Relaxed structures from a DFT study of one Ar atom in amorphous Ta3N5

They can include metastable forms, forms that only their symmetry keeps from distorting, and reference structures, such as a clean host or a free molecule. Many lattices were held, and may come from another functional. Learned potentials proposed many of the starting structures, and made any amorphous part.

A cell of the film (70 N and 42 Ta atoms), relaxed in r2SCAN+rVV10:
112
Lattice="10.7247 0.0103 0.0659 0.0108 11.0006 0.3169 0.0662 0.3231 11.3096" pbc="T T T"
Ta 2.796 0.893 0.077
N 9.695 0.677 0.218
N 4.449 2.271 0.155
N 1.394 8.002 0.33
N 6.301 0.374 0.443
Ta 7.39 3.967 0.478
Ta 7.158 7.01 0.693
Ta 1.502 5.848 0.898
N 10.221 6.149 0.926
N 5.446 7.969 0.889
N 6.012 5.308 1.025
N 3.019 4.321 1.141
Ta 8.074 10.631 1.254
N 3.936 9.766 1.465
N 1.449 10.782 1.528
Ta 5.198 1.41 1.823
N 3.151 6.713 1.816
N 0.452 2.263 1.861
N 9.843 9.462 1.875
N 8.504 3.904 2.089
N 3.171 1.445 2.18
Ta 4.501 5.328 2.248
N 8.177 6.787 2.313
Ta 10.465 0.544 2.464
N 8.257 0.82 2.564
N 6.098 2.899 2.641
N 0.945 4.872 2.558
Ta 2.106 3.195 2.652
N 7.206 9.342 2.67
Ta 9.752 5.363 2.805
Ta 5.232 8.74 2.832
Ta 8.985 8.337 3.201
Ta 2.755 10.464 3.19
N 5.21 6.767 3.399
N 5.279 10.887 3.543
Ta 8.291 2.672 3.649
N 3.829 4.098 3.711
N 0.867 10.402 3.97
N 10.138 6.908 4.097
N 3.602 8.889 4.165
N 9.871 1.326 4.415
N 9.689 3.958 4.402
Ta 7.033 10.774 4.361
N 1.787 2.818 4.589
Ta 5.56 3.406 4.59
N 3.178 0.285 4.729
N 7.226 4.361 4.811
N 8.701 9.528 4.837
N 6.939 1.727 4.907
N 2.465 6.314 5.028
N 6.005 8.565 5.103
Ta 4.358 7.009 5.17
Ta 0.045 2.705 5.603
Ta 0.686 6.773 5.581
Ta 2.768 4.385 5.714
Ta 10.431 10.38 5.666
N 4.87 5.236 5.855
Ta 4.484 9.865 5.894
N 4.246 2.83 6.124
Ta 8.635 4.797 6.082
N 0.562 8.673 6.113
Ta 2.796 1.393 6.202
N 0.322 4.826 6.171
Ta 7.571 8.602 6.424
N 6.436 10.596 6.39
N 8.425 6.82 6.502
N 0.611 0.672 6.626
N 8.875 2.887 6.774
Ta 7.365 1.171 6.94
N 3.986 8.128 6.907
N 1.664 2.974 7.054
N 9.134 9.71 7.373
N 3.789 11.042 7.515
Ta 5.202 4.113 7.562
N 1.03 6.687 7.749
N 6.227 2.356 7.822
N 7.107 4.779 7.833
N 3.002 5.079 7.768
Ta 0.931 4.504 8.13
Ta 0.057 8.512 8.125
N 7.041 8.294 8.322
N 8.758 0.992 8.421
N 9.577 4.997 8.446
Ta 2.914 7.184 8.365
Ta 7.914 6.536 8.507
Ta 10.719 0.778 8.578
Ta 8.58 3.226 8.842
N 1.876 8.852 8.756
N 10.642 2.691 9.134
Ta 8.147 9.865 9.249
Ta 3.153 10.342 9.167
N 9.509 7.512 9.309
N 4.736 3.78 9.373
N 6.57 11.018 9.409
Ta 5.675 1.94 9.8
N 10.223 9.991 9.763
N 4.353 8.957 9.868
N 4.207 0.516 10.091
N 1.633 11.264 10.176
N 1.141 5.169 10.329
N 3.313 6.481 10.336
N 7.258 2.885 10.404
Ta 10.005 5.896 10.435
Ta 3.222 4.27 10.544
N 7.788 6.013 10.597
N 1.962 2.771 10.671
N 9.331 4.031 10.93
Ta 5.622 10.032 11.028
Ta 10.683 2.7 11.238
N 7.663 9.292 11.162
Ta 3.467 8.108 11.538
Ta 0.497 9.958 11.526

A cell of the film (70 N and 42 Ta atoms), relaxed in r2SCAN+rVV10:
112
Lattice="10.7247 0.0103 0.0659 0.0108 11.0006 0.3169 0.0662 0.3231 11.3096" pbc="T T T"
N 4.527 2.254 0.097
Ta 2.776 0.867 0.221
N 9.537 0.966 0.303
N 1.584 2.321 0.256
Ta 3.309 7.75 0.284
Ta 10.34 2.625 0.373
Ta 7.32 3.872 0.366
N 6.379 0.221 0.564
Ta 1.436 5.726 0.576
N 5.619 5.027 0.661
Ta 7.087 7.076 0.666
N 10.151 6.176 0.798
Ta 8.258 10.462 0.938
N 3.04 4.269 1.006
N 5.317 7.82 0.951
N 3.893 9.727 1.439
Ta 5.33 1.407 1.709
N 8.818 3.637 1.704
N 1.382 10.722 1.709
N 2.976 6.634 1.807
N 9.83 9.398 1.883
N 3.287 1.372 2.199
N 0.826 4.679 2.223
Ta 4.398 5.374 2.275
N 8.016 6.556 2.281
N 0.087 2.094 2.368
N 6.445 2.857 2.43
Ta 1.964 3.009 2.352
N 8.379 0.5 2.554
Ta 9.695 5.289 2.611
N 7.143 9.176 2.577
Ta 10.464 0.202 2.68
Ta 5.192 8.716 2.843
Ta 8.866 8.262 3.135
Ta 8.459 2.378 3.257
Ta 2.732 10.491 3.319
N 5.106 6.773 3.502
N 5.264 10.864 3.541
N 3.931 4.042 3.629
N 10.173 6.875 3.803
N 3.559 8.921 4.221
N 0.92 10.285 4.229
Ta 7.067 10.661 4.245
N 9.364 3.973 4.282
N 1.75 2.808 4.435
Ta 5.652 3.163 4.557
N 9.799 1.139 4.743
N 7.148 1.776 4.708
N 2.395 6.293 4.728
N 3.162 0.421 4.781
N 8.742 9.358 4.774
N 6.009 8.681 5.057
Ta 4.175 7.198 5.21
Ta 0.601 6.768 5.256
Ta 10.639 2.921 5.44
Ta 2.762 4.4 5.364
N 6.666 4.441 5.396
Ta 4.559 10.109 5.872
N 4.278 2.965 6.035
N 0.058 5.084 6.016
Ta 10.483 10.475 6.021
Ta 2.756 1.533 6.251
Ta 8.5 4.912 6.26
N 0.299 8.431 6.312
N 6.456 10.773 6.263
Ta 7.532 8.693 6.38
N 4.16 5.627 6.485
N 8.107 6.824 6.498
Ta 7.725 1.187 6.733
N 9.106 2.92 6.78
N 1.672 3.293 6.825
N 4.059 8.428 6.885
N 0.805 0.573 6.967
N 3.871 0.257 7.251
N 8.837 10.192 7.256
Ta 5.357 4.276 7.47
N 6.468 2.279 7.714
N 1.847 6.279 7.83
N 7.298 4.611 7.913
Ta 0.566 7.762 8.132
Ta 0.73 4.521 8.16
N 9.598 5.107 8.264
N 7.001 8.498 8.284
Ta 3.638 7.139 8.357
N 8.811 1.108 8.53
Ta 7.321 6.592 8.571
N 5.385 6.124 8.69
Ta 8.578 3.184 8.828
N 1.943 8.823 8.751
Ta 10.742 0.905 8.888
N 4.399 3.507 8.998
Ta 3.166 10.33 9.111
N 0.089 2.768 9.184
N 9.568 7.706 9.207
Ta 8.178 9.95 9.201
Ta 5.594 1.841 9.549
N 6.586 10.993 9.571
N 4.357 8.89 9.822
N 4.177 0.481 10.111
N 0.907 5.244 10.121
N 7.066 2.872 10.334
Ta 9.769 6.056 10.303
N 1.651 11.154 10.288
N 3.29 6.432 10.402
N 9.76 10.313 10.435
N 9.117 4.111 10.617
N 7.641 6.105 10.554
Ta 4.266 4.641 10.724
N 7.541 9.148 11.145
Ta 5.534 9.996 11.112
N 1.398 8.228 11.528
Ta 0.588 9.922 11.558

A cell of the film with one added Ar (1 Ar, 70 N and 42 Ta atoms), relaxed in r2SCAN+rVV10:
113
Lattice="11.3758 0.2414 0.0358 0.2386 11.1395 0.1394 0.037 0.1371 11.4071" pbc="T T T"
N 6.371 9.24 0.259
N 1.228 4.61 0.386
N 2.963 8.208 0.422
N 11.308 1.884 0.592
N 6.719 4.995 1.01
N 3.86 4.472 1.069
N 9.044 7.052 1.094
Ta 1.65 1.149 1.188
Ta 10.863 7.404 1.158
N 5.191 7.207 1.352
N 10.027 4.337 1.51
Ar 4.815 1.119 1.763
N 8.083 1.665 1.829
Ta 9.613 10.594 1.819
N 10.968 9.201 1.86
Ta 8.275 5.496 1.974
Ta 2.099 4.654 2.113
Ta 3.475 8.04 2.261
Ta 6.491 8.456 2.31
N 8.088 9.694 2.314
N 2.183 2.658 2.394
Ta 5.147 5.45 2.46
N 0.253 5.931 2.49
N 1.292 0.238 2.883
N 3.099 6.208 2.863
N 4.833 9.362 2.908
N 7.134 6.595 3.173
N 5.825 3.745 3.382
N 1.921 8.559 3.368
Ta 7.319 2.444 3.453
Ta 10.681 4.323 3.474
N 8.61 4.057 3.575
N 10.027 11.064 3.706
Ta 0.507 9.908 3.799
Ta 1.158 6.899 4.024
N 6.57 0.541 4.145
N 1.274 4.387 4.148
Ta 1.773 2 4.189
N 11.033 2.519 4.301
Ta 8.092 10.268 4.365
N 5.004 6.216 4.531
N 6.806 8.836 4.519
N 3.322 0.645 4.643
Ta 4.959 10.471 4.674
N 11.012 8.198 4.848
N 3.419 3.202 4.974
N 10.083 5.497 5.028
N 8.343 2.199 5.24
Ta 5.163 4.119 5.333
Ta 6.931 6.917 5.261
Ta 10.035 1.044 5.38
N 0.616 10.626 5.6
Ta 8.708 4.099 5.729
N 2.081 6.538 5.669
N 3.973 9.083 5.662
N 7.042 4.959 5.838
Ta 3.929 7.188 5.941
Ta 2.15 4.526 5.983
N 5.626 2.415 6.081
N 8.783 10.857 6.123
Ta 10.257 7.053 6.194
Ta 3.808 1.553 6.411
Ta 7.043 0.999 6.547
N 1.742 2.387 6.488
N 8.405 7.433 6.636
N 5.53 10.953 6.596
N 3.987 5.063 6.845
N 5.811 7.297 6.936
N 10.648 1.412 7.213
N 9.881 3.955 7.333
N 0.811 4.82 7.371
Ta 0.961 10.999 7.517
N 2.955 11.046 7.525
Ta 4.323 9.583 7.684
N 7.475 2.793 7.856
Ta 0.375 2.863 7.853
N 11.102 7.379 7.978
N 3.475 7.781 7.957
Ta 7.201 7.498 8.337
N 7.005 0.427 8.414
N 4.304 1.692 8.513
Ta 4.097 6.011 8.621
Ta 8.757 3.991 8.915
N 1.071 1.202 8.968
N 5.926 9.221 9.005
N 7.645 5.706 9.06
N 0.261 9.91 9.057
Ta 6.157 2.16 9.192
Ta 0.659 5.611 9.2
Ta 10.496 8.576 9.294
N 8.554 8.772 9.359
Ta 2.932 0.765 9.517
N 1.176 3.634 9.59
N 4.801 4.178 9.696
N 2.589 5.841 9.723
N 3.599 9.887 9.784
N 5.504 6.863 9.87
N 9.875 2.557 9.978
N 10.264 5.26 9.967
Ta 7.306 10.228 9.987
Ta 10.972 0.928 10.36
N 7.373 3.401 10.421
Ta 6.339 5.112 10.516
N 0.301 7.608 10.645
Ta 1.868 9.192 10.552
N 6.567 0.937 10.789
Ta 3.006 4 10.757
Ta 4.938 8.489 10.841
N 2.986 1.98 11.073
N 9.512 11.185 11.201
Ta 8.168 1.802 11.339
Ta 10.986 3.988 11.288
N 1.543 10.823 11.395

A cell of the film with one added Ar (1 Ar, 70 N and 42 Ta atoms), relaxed in r2SCAN+rVV10:
113
Lattice="11.3758 0.2414 0.0358 0.2386 11.1395 0.1394 0.037 0.1371 11.4071" pbc="T T T"
Ta 8.06 1.517 0.07
N 6.105 9.283 0.209
N 1.454 4.389 0.515
N 2.913 8.07 0.542
Ta 10.941 6.735 0.689
N 0.063 1.803 0.791
N 4.164 4.44 1.044
N 6.921 5.161 1.036
N 11.502 8.771 0.997
Ta 1.833 1.213 1.201
N 5.155 7.224 1.345
N 9.257 7.383 1.299
N 10.116 4.761 1.426
Ta 9.721 9.631 1.457
N 7.892 1.827 1.902
N 7.86 9.782 1.982
Ta 8.36 5.704 2.089
Ta 2.296 4.599 2.249
Ta 6.277 8.584 2.232
Ta 3.281 7.999 2.422
N 2.578 2.577 2.475
Ta 5.284 5.581 2.535
N 0.519 5.874 2.466
N 1.476 0.214 2.862
N 3.335 6.114 2.885
N 4.637 9.386 2.957
N 10.133 10.623 3.071
N 7.083 6.737 3.216
Ta 10.805 4.303 3.34
Ta 7.303 2.589 3.514
N 5.807 3.84 3.487
N 8.7 4.122 3.482
N 1.654 8.331 3.481
Ta 0.603 9.96 3.725
Ta 8 10.515 3.833
N 6.42 0.718 4.1
N 1.364 4.125 4.084
Ta 1.875 1.922 4.162
N 11.073 2.443 4.162
Ta 0.461 6.747 4.257
N 6.891 9.062 4.416
N 10.492 8.371 4.635
N 5.031 6.205 4.685
Ta 5.015 10.478 4.738
N 3.339 0.593 4.753
N 10.366 5.537 4.826
N 3.511 3.139 5.035
Ta 10.134 1.173 5.334
N 8.388 2.284 5.287
Ta 6.796 7 5.292
Ta 5.149 4.106 5.398
N 0.533 10.684 5.507
Ta 8.945 4.275 5.608
N 1.896 6.463 5.556
N 4.032 8.983 5.68
N 8.835 10.821 5.74
N 7.294 5.129 5.794
Ta 2.14 4.445 5.937
Ta 3.699 7.138 6.007
Ta 9.543 9.024 6.129
N 5.616 2.427 6.288
Ta 6.986 1.007 6.531
Ta 3.779 1.488 6.521
N 1.766 2.357 6.508
N 8.083 7.862 6.692
N 5.49 10.911 6.659
N 3.896 5.013 6.81
N 5.694 6.999 7.114
N 10.603 1.378 7.172
N 9.89 3.888 7.371
N 0.954 4.748 7.449
N 10.984 9.255 7.416
Ar 10.243 6.574 7.611
Ta 0.752 10.779 7.608
N 2.756 10.888 7.557
Ta 4.184 9.483 7.747
Ta 0.374 2.785 7.845
N 7.451 2.63 7.947
N 3.399 7.649 7.938
N 7.005 0.301 8.351
Ta 7.065 7.421 8.41
N 4.239 1.449 8.594
Ta 4.266 5.846 8.598
Ta 8.646 3.751 8.875
N 0.942 1.123 8.976
N 5.827 9.117 8.972
N 7.733 5.581 9.119
Ta 0.957 5.457 9.24
Ta 10.498 8.817 9.227
Ta 6.049 2.032 9.28
N 8.542 8.751 9.502
Ta 2.769 0.556 9.602
N 4.947 4.054 9.571
N 11.466 10.372 9.641
N 0.999 3.544 9.665
N 2.801 5.683 9.802
N 5.54 6.758 9.937
N 3.437 9.72 9.859
N 0.555 7.476 10.02
Ta 7.167 10.129 9.96
N 9.85 2.6 10.176
N 10.571 5.683 10.403
N 7.338 3.259 10.532
Ta 11.041 0.982 10.633
Ta 6.456 5.026 10.566
N 6.501 0.817 10.807
Ta 3.282 3.937 10.931
Ta 4.762 8.373 10.864
Ta 1.543 9.043 10.958
N 3.154 1.94 11.062
Ta 11.067 3.96 11.29
N 1.697 10.994 11.449
N 9.623 11.184 11.452

A cell of the film with one added Ar (1 Ar, 70 N and 42 Ta atoms), relaxed in r2SCAN+rVV10:
113
Lattice="11.3758 0.2414 0.0358 0.2386 11.1395 0.1394 0.037 0.1371 11.4071" pbc="T T T"
N 1.785 4.542 0.303
N 2.881 8.131 0.335
N 6.31 9.284 0.305
N 4.526 4.297 0.446
N 0.09 1.629 0.56
Ar 9.093 3.755 0.784
N 6.968 5.374 0.917
Ta 11.139 7.626 1.118
Ta 1.814 1.056 1.155
N 5.06 7.241 1.356
N 9.551 6.798 1.605
N 7.938 1.476 1.811
N 11.084 9.42 1.849
Ta 9.498 10.593 1.872
N 11.258 4.34 1.963
Ta 5.165 5.181 1.962
N 1.17 6.655 2.114
Ta 3.203 7.677 2.211
Ta 1.869 4.51 2.261
Ta 6.217 8.57 2.306
N 2.3 2.562 2.412
Ta 8.19 5.718 2.354
N 8.05 9.564 2.384
N 3.393 5.738 2.683
N 1.406 0.126 2.841
N 4.518 9.338 2.915
N 5.779 3.72 3.236
N 8.622 3.968 3.276
N 7.008 6.852 3.265
Ta 7.284 2.44 3.413
N 1.979 8.489 3.698
Ta 0.57 9.875 3.702
N 9.972 11.05 3.714
Ta 10.59 4.067 3.803
N 6.529 0.532 4.109
Ta 1.838 1.806 4.193
N 1.009 4.766 4.184
Ta 0.906 6.895 4.18
N 11.151 2.334 4.361
Ta 7.999 10.215 4.377
N 6.595 8.932 4.635
Ta 4.93 10.372 4.643
N 3.312 0.599 4.691
N 4.828 6.361 4.732
N 3.257 3.243 4.842
N 10.714 8.077 4.814
N 8.339 2.213 5.198
Ta 5.038 4.192 5.163
N 9.808 5.269 5.311
Ta 6.628 6.923 5.331
Ta 9.983 0.88 5.407
N 0.559 10.557 5.595
N 6.915 4.968 5.679
N 1.886 6.586 5.804
N 3.91 9.156 5.757
N 5.533 2.462 5.913
Ta 2.079 4.53 5.959
Ta 3.685 7.293 6.029
N 8.706 10.827 6.138
Ta 9.985 6.945 6.219
Ta 8.36 3.84 6.29
Ta 3.79 1.579 6.41
Ta 6.957 1.003 6.491
N 1.723 2.325 6.474
N 5.491 11.02 6.634
N 8.189 7.467 6.689
N 3.866 5.023 6.764
N 5.601 7.206 7.146
N 10.608 1.448 7.179
N 0.823 4.712 7.399
Ta 0.967 11.036 7.467
N 9.85 4.077 7.648
N 2.953 11.068 7.568
N 7.354 2.872 7.67
Ta 4.316 9.604 7.742
Ta 0.34 2.807 7.885
N 10.973 7.25 7.947
N 3.34 7.88 8.068
N 7.054 0.478 8.4
Ta 7.16 7.504 8.422
N 4.256 1.772 8.507
Ta 4.255 6.007 8.487
N 0.251 9.898 8.949
N 1.047 1.183 8.994
N 5.949 9.229 9.016
Ta 6.136 2.198 9.108
Ta 0.767 5.637 9.129
N 7.725 5.763 9.173
Ta 10.485 8.568 9.21
N 4.921 4.195 9.3
Ta 9.053 4.246 9.331
N 8.556 8.77 9.445
Ta 2.928 0.746 9.509
N 2.678 5.78 9.536
N 1.255 3.582 9.589
N 3.707 9.946 9.825
N 5.518 6.848 9.925
N 9.963 2.505 9.986
Ta 7.28 10.249 9.982
N 10.5 5.298 10.239
N 7.349 3.363 10.325
Ta 10.976 0.9 10.396
Ta 3.219 3.869 10.446
Ta 1.931 9.166 10.383
Ta 6.3 5.07 10.547
N 0.342 7.623 10.511
N 6.409 0.943 10.75
Ta 4.909 8.471 10.872
N 3.119 1.911 11.103
N 9.443 11.176 11.212
Ta 8.043 1.688 11.308
N 1.595 10.778 11.302
Ta 0.132 3.733 11.354

A cell of the film with one added Ar (1 Ar, 70 N and 42 Ta atoms), relaxed in r2SCAN+rVV10:
113
Lattice="11.3758 0.2414 0.0358 0.2386 11.1395 0.1394 0.037 0.1371 11.4071" pbc="T T T"
N 1.717 4.627 0.314
N 2.878 8.159 0.343
N 6.316 9.255 0.277
N 0.456 1.781 0.36
N 4.502 4.395 0.414
N 7.015 5.277 0.826
Ta 2.023 1.117 1.124
Ta 11.181 7.567 1.05
N 5.062 7.253 1.323
N 9.501 6.942 1.439
N 7.356 1.792 1.764
N 11.05 4.409 1.941
Ta 5.197 5.269 1.943
N 11.189 9.322 1.872
Ta 9.618 10.409 1.866
Ar 9.996 1.834 2.058
N 1.17 6.658 2.143
Ta 8.267 5.687 2.17
Ta 3.209 7.698 2.203
Ta 1.829 4.578 2.269
Ta 6.256 8.543 2.3
N 2.29 2.625 2.404
N 8.053 9.54 2.354
N 3.376 5.733 2.635
N 1.371 0.196 2.796
N 4.542 9.336 2.886
N 8.581 3.991 3.149
N 5.645 3.828 3.244
N 7.042 6.752 3.172
Ta 7.126 2.578 3.463
N 2 8.508 3.698
Ta 0.634 9.924 3.729
N 9.988 10.895 3.769
Ta 10.481 4.079 3.882
N 6.55 0.53 4.119
Ta 1.814 1.836 4.186
N 0.923 4.794 4.154
Ta 0.889 6.92 4.168
Ta 8.019 10.213 4.361
N 11.156 2.376 4.458
N 3.31 0.613 4.631
N 6.614 8.897 4.56
Ta 4.947 10.402 4.595
N 4.842 6.391 4.671
N 3.217 3.274 4.819
N 10.666 8.005 4.824
N 8.394 2.279 5.206
Ta 5 4.232 5.16
Ta 6.654 6.899 5.258
Ta 9.965 0.89 5.442
N 9.765 5.169 5.41
N 0.598 10.607 5.606
N 6.909 4.935 5.656
N 3.937 9.175 5.718
N 5.53 2.458 5.785
N 1.903 6.602 5.763
Ta 2.048 4.567 5.93
Ta 3.703 7.319 5.985
N 8.698 10.838 6.14
Ta 9.979 6.896 6.246
Ta 3.791 1.589 6.353
Ta 8.326 3.828 6.393
Ta 6.939 1.007 6.455
N 1.728 2.328 6.458
N 5.484 11.021 6.588
N 3.837 5.051 6.731
N 8.193 7.452 6.653
N 5.619 7.175 7.093
N 10.578 1.44 7.232
N 0.783 4.759 7.353
Ta 0.966 11.062 7.482
N 2.952 11.088 7.542
N 7.248 2.805 7.647
Ta 4.316 9.621 7.706
N 9.817 3.994 7.81
Ta 0.354 2.854 7.852
N 10.963 7.275 7.944
N 3.363 7.896 8.001
N 7.048 0.427 8.359
N 4.316 1.73 8.411
Ta 7.142 7.48 8.385
Ta 4.234 6.026 8.453
N 1.061 1.254 8.989
N 5.935 9.216 8.985
N 0.273 9.924 8.958
Ta 6.147 2.11 9.12
Ta 0.748 5.653 9.136
N 7.663 5.716 9.098
Ta 10.491 8.599 9.2
N 4.835 4.189 9.263
Ta 2.965 0.776 9.435
N 8.558 8.753 9.425
Ta 9.051 4.308 9.491
N 2.65 5.849 9.511
N 1.181 3.672 9.564
N 3.691 9.969 9.811
N 5.504 6.844 9.893
Ta 7.276 10.22 9.95
N 7.33 3.351 10.346
N 10.427 5.433 10.328
Ta 11.035 1.007 10.431
N 9.895 2.656 10.396
Ta 1.915 9.221 10.404
Ta 3.181 3.957 10.464
Ta 6.226 5.024 10.506
N 0.387 7.649 10.463
N 6.461 0.881 10.725
Ta 4.902 8.469 10.852
N 3.245 1.958 11.01
Ta 7.992 1.758 11.408
N 1.563 10.802 11.35
N 9.547 11.254 11.36
Ta 11.408 4.094 11.471

A cell of the film (70 N and 42 Ta atoms), relaxed in r2SCAN+rVV10:
112
Lattice="11.3758 0.2414 0.0358 0.2386 11.1395 0.1394 0.037 0.1371 11.4071" pbc="T T T"
Ta 11.106 3.882 0.106
N 6.385 9.263 0.244
N 1.477 4.534 0.305
N 2.951 8.286 0.45
N 11.381 1.905 0.652
N 4.41 4.536 0.658
N 6.976 5.037 1.003
Ta 10.939 7.741 1.093
Ta 1.79 1.266 1.157
N 9.159 7.187 1.167
N 5.221 7.242 1.299
N 8.106 1.533 1.782
N 10.491 4.498 1.835
N 11.099 9.521 1.847
Ta 9.52 10.74 1.847
Ta 8.454 5.589 2.001
N 0.707 6.463 2.143
Ta 1.879 4.773 2.196
Ta 3.436 7.918 2.261
Ta 6.467 8.464 2.285
N 8.096 9.671 2.332
N 2.122 2.745 2.428
Ta 5.372 5.439 2.411
N 3.321 5.956 2.617
N 1.493 0.212 2.79
N 4.776 9.325 2.884
N 7.175 6.565 3.161
N 5.744 3.667 3.275
N 8.539 3.931 3.256
Ta 7.333 2.467 3.39
N 1.954 8.541 3.52
Ta 0.63 10 3.63
N 9.996 11.064 3.729
Ta 10.502 4.017 3.804
N 6.558 0.453 4.115
N 0.955 4.735 4.093
Ta 0.941 6.925 4.105
Ta 1.826 1.869 4.205
N 11.152 2.301 4.341
N 5.014 6.225 4.441
Ta 8.073 10.171 4.366
N 6.776 8.76 4.527
N 3.348 0.605 4.635
Ta 4.988 10.433 4.632
N 3.272 3.249 4.846
N 10.729 7.829 4.939
N 8.333 2.177 5.206
Ta 5.073 4.087 5.215
N 9.776 5.043 5.317
Ta 6.959 6.808 5.288
Ta 9.972 0.879 5.423
N 2.123 6.585 5.597
N 0.59 10.6 5.569
N 6.932 4.851 5.742
N 3.999 9.076 5.659
Ta 2.107 4.611 5.89
Ta 3.977 7.184 5.857
N 5.534 2.372 5.958
N 8.736 10.777 6.152
Ta 3.769 1.53 6.424
N 1.725 2.275 6.44
Ta 8.372 3.763 6.372
Ta 10.146 6.649 6.358
Ta 6.967 0.941 6.49
N 5.513 10.926 6.598
N 3.941 5.044 6.732
N 8.355 7.263 6.724
N 5.788 7.195 6.944
N 10.547 1.503 7.205
N 0.844 4.82 7.308
Ta 0.974 11.099 7.448
N 2.945 11.022 7.531
N 9.836 4.227 7.747
Ta 4.307 9.556 7.676
N 7.384 2.82 7.76
Ta 0.311 2.891 7.807
N 3.443 7.777 7.912
N 11.034 7.25 8.058
N 7.002 0.447 8.377
Ta 7.148 7.494 8.4
N 4.27 1.671 8.477
Ta 4.099 6.014 8.513
N 0.308 9.934 8.929
N 1.035 1.267 8.958
N 5.924 9.21 8.993
Ta 6.11 2.184 9.15
Ta 0.696 5.566 9.231
N 7.58 5.794 9.248
Ta 10.511 8.625 9.219
N 8.564 8.803 9.331
N 4.821 4.136 9.422
Ta 8.935 4.346 9.423
Ta 2.892 0.766 9.507
N 0.918 3.641 9.539
N 2.598 5.792 9.639
N 3.611 9.895 9.76
N 5.415 6.847 9.867
Ta 7.298 10.251 9.954
N 9.824 2.638 10.227
Ta 10.968 1.002 10.397
N 7.28 3.429 10.388
N 10.271 5.414 10.367
Ta 1.88 9.248 10.521
Ta 6.132 5.076 10.648
N 0.337 7.733 10.587
N 6.472 0.956 10.739
Ta 3.261 4.02 10.761
Ta 4.933 8.502 10.854
N 3.117 1.992 11.074
N 9.49 11.227 11.159
Ta 8.099 1.804 11.295
N 1.579 10.923 11.299
